Simulation summary

Task: estimate the DFT-r2SCAN result for a (001)-oriented Mo₂RuTe₄ surface in P1̄ (14.1 Å thick).
Answer: average nearest-neighbor distance ⟨dNN⟩ 2.665 angstrom, film thickness t from the outermost nuclear positions 12.86 angstrom and shortest interatomic distance d_min 2.633 angstrom

Task: estimate the DFT-r2SCAN result for the (11-20) surface of BaCoF6 in R-3m (3.6 Å film).
Answer: average nearest-neighbor distance ⟨dNN⟩ 1.954 angstrom, film thickness t from the outermost nuclear positions 2.534 angstrom and shortest interatomic distance d_min 1.838 angstrom

Q: What does DFT-r2SCAN give for a (010)-oriented InGaAsSb surface in Cm (6.5 Å thick)?
A: The average nearest-neighbor distance ⟨dNN⟩ is 2.555 angstrom, the film thickness t from the outermost nuclear positions is 5.156 angstrom and the shortest interatomic distance d_min is 2.431 angstrom.

Q: What does DFT-r2SCAN give for the (100) surface of Bi2Se2Te in Immm (8.5 Å film)?
A: The average nearest-neighbor distance ⟨dNN⟩ is 2.708 angstrom, the film thickness t from the outermost nuclear positions is 7.099 angstrom and the shortest interatomic distance d_min is 2.626 angstrom.

Task: estimate the DFT-r2SCAN result for the (010) surface of BaCu2P4 in Fddd (7.5 Å film).
Answer: average nearest-neighbor distance ⟨dNN⟩ 2.359 angstrom, film thickness t from the outermost nuclear positions 6.421 angstrom and shortest interatomic distance d_min 2.174 angstrom

Task: estimate the DFT-r2SCAN result for a (112̄0)-oriented Cr₂ZnC surface in R3̄m (7.0 Å thick).
Answer: average nearest-neighbor distance ⟨dNN⟩ 2.116 angstrom, film thickness t from the outermost nuclear positions 5.898 angstrom and shortest interatomic distance d_min 1.936 angstrom

Task: estimate the DFT-r2SCAN result for a (110)-oriented Sc₂ZnAl surface in P4/mmm (9.3 Å thick).
Answer: average nearest-neighbor distance ⟨dNN⟩ 2.871 angstrom, film thickness t from the outermost nuclear positions 7.356 angstrom and shortest interatomic distance d_min 2.835 angstrom

Q: What does DFT-r2SCAN give for a (001)-oriented CaZnSn surface in Pnma (7.9 Å thick)?
A: The average nearest-neighbor distance ⟨dNN⟩ is 2.834 angstrom, the film thickness t from the outermost nuclear positions is 6.982 angstrom and the shortest interatomic distance d_min is 2.640 angstrom.